C3 Hf4 In3 Nb2 (C2/c) by DFT (r2SCAN) -> mean Bader basin volume (Hf) 14.0 Å³, mean Bader basin volume (Nb) 15.0 Å³, mean Bader basin volume (In) 25.8 Å³, mean Bader basin volume (C) 13.2 Å³
Cu2 Mg3 (R-3) by DFT (r2SCAN) -> mean Bader basin volume (Mg) 7.7 Å³, mean Bader basin volume (Cu) 32.0 Å³
Cu1 Sc2 (Cmcm) by DFT (r2SCAN) -> mean Bader basin volume (Sc) 14.9 Å³, mean Bader basin volume (Cu) 26.0 Å³
RbSrNpCl6 (P-31c) by r2SCAN+U -> mean Bader basin volume (Rb) 30.0 Å³, mean Bader basin volume (Sr) 19.2 Å³, mean Bader basin volume (Np) 21.5 Å³, mean Bader basin volume (Cl) 38.3 Å³
Mn8 Mo3 Ru1 (P3m1) by DFT (r2SCAN) -> mean Bader basin volume (Mo) 16.0 Å³, mean Bader basin volume (Mn) 11.6 Å³, mean Bader basin volume (Ru) 17.8 Å³
Cr1 Mn1 Ni4 Sn2 (R-3m) by DFT (r2SCAN) -> mean Bader basin volume (Cr) 11.3 Å³, mean Bader basin volume (Mn) 11.2 Å³, mean Bader basin volume (Ni) 13.2 Å³, mean Bader basin volume (Sn) 16.9 Å³
alpha-NaTiO(PO4) by DFT (r2SCAN) -> mean Bader basin volume (Na) 8.2 Å³, mean Bader basin volume (Ti) 6.9 Å³, mean Bader basin volume (P) 2.8 Å³, mean Bader basin volume (O) 14.5 Å³
Pd2 Pt3 W1 (P2/m) by DFT (r2SCAN) -> mean Bader basin volume (W) 13.0 Å³, mean Bader basin volume (Pd) 14.2 Å³, mean Bader basin volume (Pt) 16.5 Å³
As4 Hf1 Pd4 Zr2 (Pm) by DFT (r2SCAN) -> mean Bader basin volume (Hf) 13.9 Å³, mean Bader basin volume (Zr) 14.0 Å³, mean Bader basin volume (Pd) 18.3 Å³, mean Bader basin volume (As) 21.1 Å³
Rb2PdSe2 (Immm) by r2SCAN+rVV10 -> mean Bader basin volume (Rb) 27.4 Å³, mean Bader basin volume (Pd) 22.8 Å³, mean Bader basin volume (Se) 33.3 Å³
Ag2 Cl6 Hg1 Pd1 (P-1) by r2SCAN+rVV10 -> mean Bader basin volume (Ag) 18.6 Å³, mean Bader basin volume (Hg) 22.3 Å³, mean Bader basin volume (Pd) 16.6 Å³, mean Bader basin volume (Cl) 26.2 Å³
Cr1 Mn1 Ru1 V1 (F-43m) by DFT (r2SCAN) -> mean Bader basin volume (V) 10.5 Å³, mean Bader basin volume (Cr) 12.4 Å³, mean Bader basin volume (Mn) 11.6 Å³, mean Bader basin volume (Ru) 19.4 Å³
Cd1 Gd1 Pd2 (P63/mmc) by DFT (r2SCAN) -> mean Bader basin volume (Gd) 17.7 Å³, mean Bader basin volume (Pd) 21.8 Å³, mean Bader basin volume (Cd) 20.0 Å³
Cs1 Cu1 Te3 (C2/c) by r2SCAN+rVV10 -> mean Bader basin volume (Cs) 37.4 Å³, mean Bader basin volume (Cu) 18.1 Å³, mean Bader basin volume (Te) 39.8 Å³
C9H7ClO2 (P21/c) by r2SCAN+rVV10 -> mean Bader basin volume (C) 8.4 Å³, mean Bader basin volume (H) 5.9 Å³, mean Bader basin volume (O) 16.8 Å³, mean Bader basin volume (Cl) 29.0 Å³
Ag1 Ga1 La1 Y1 (F-43m) by DFT (r2SCAN) -> mean Bader basin volume (La) 23.9 Å³, mean Bader basin volume (Y) 18.3 Å³, mean Bader basin volume (Ag) 29.1 Å³, mean Bader basin volume (Ga) 31.4 Å³